Calculated properties

1. trigonal PbSrTeO6 in P312: mBJ (remark: doubtful) directionally averaged hole effective mass (harmonic mean) 7.112 m_e
2. Na2CdSnSe4 in I-4: TASK directionally averaged hole effective mass (harmonic mean) 0.810 m_e
3. hexagonal AlRbSi in P-6m2: rSCAN directionally averaged hole effective mass (harmonic mean) 0.266 m_e
4. In3GaAl3P7 in R3m: PBEsol directionally averaged hole effective mass (harmonic mean) 0.289 m_e, shear modulus (VRH average) 39.42 GPa, polycrystalline Young's modulus (Hill) 101.0 GPa, elastic modulus C11 135.6 GPa, elastic modulus C12 49.69 GPa